First-principles data

a PdCoO2(0001) (R-3m) contact on SnWO4(100) (Pnna), coincidence cell 2 was studied in r2SCAN+rVV10 with HSE06 band edges (remark: this method failed a lab check: a barrier's change between two metals on one substrate), where its n-type Schottky barrier equals 0.354 eV and its p-type Schottky barrier equals 1.42 eV.
Within r2SCAN+rVV10, a HgCdTe2(001) (P-4m2) [zincblende (100)]/BaTiO3(100) (Amm2) stack is found to have an interface separation energy of 0.391 J/m^2, a minimum distance across the interface d_min of 2.64 angstrom and an interface dipole barrier of 0.156 eV.
monolayer SnO on Au(111) was studied in r2SCAN+rVV10 with HSE06 band edges (remark: this method failed a lab check: a barrier's change between two contacts, against spectra), where its n-type Schottky barrier equals 1.46 eV and its p-type Schottky barrier equals 2.53 eV.
La2O3(0001) (P-3m1) on top of La3TaO7(110) (Cmcm) was studied in r2SCAN+rVV10 with HSE06 band edges, where its valence band discontinuity ΔEv (positive if higher in the film) equals -0.484 eV and its conduction band discontinuity ΔEc (positive if higher in the film) equals -0.138 eV.
Hf-ended SrHfO3(101) (orthorhombic perovskite structure) with a Cu(001) overlayer was studied in r2SCAN+rVV10, where its separation between the metal and substrate slabs equals 2.13 angstrom.
Within r2SCAN+rVV10, F-43m ZnTe(110) on I-42d CdGeAs2(101) is found to have an interface separation energy of 0.472 J/m^2, a minimum distance across the interface d_min of 2.37 angstrom and an interface dipole barrier of 0.260 eV.
Within r2SCAN+rVV10, P-62m Pd2Ge(10-10) on Fm-3m Cu(111) is found to have an interface separation energy of 2.88 J/m^2, a minimum distance across the interface d_min of 2.39 angstrom and a work function difference (film minus the substrate) of -0.157 eV.
Within r2SCAN+rVV10, a TbMg(100) (Pm-3m)/BeS(110) (F-43m) stack is found to have a minimum distance across the interface d_min of 2.60 angstrom and an interface dipole barrier of -1.12 eV.